First-principles data

formula	system	functional	remark	defect-induced initial-state Si 2p binding-energy shift averaged over 2 atoms 4.2 Å from the defect center [eV]
(001)Si/SiO₂ structure (model no. 3)	O vacancy (charge 0; 0.4 Å into the Si from the interface; nearest its centre are Si at 1.4 Å, Si at 1.4 Å and O at 2.4 Å) in a stack	PBEsol on HSE06 geometries	atoms' shifts narrowly missed their lab check; one small model of the interface	-0.02